Simulation summary

monoclinic Cr2GaKO8 (C2/m), (100)-oriented surface, terminated by O over O and Cr by r²SCAN => surface energy per unit area 0.39 J/m2
trigonal BaO3Sr2 (P-3m1), (10-12)-oriented surface, terminated by BaO3Sr2 over BaO3Sr2 by r²SCAN => surface energy per unit area 0.52 J/m2
orthorhombic CaO5Ti2 (Pbam), (100)-oriented surface, terminated by 2 O over Ca and TiO2 by r²SCAN => surface energy per unit area 1.10 J/m2
cubic RhScZn4 (F-43m), (100)-oriented surface, terminated by half a layer of Rh over 2 Zn by r²SCAN => surface energy per unit area 1.74 J/m2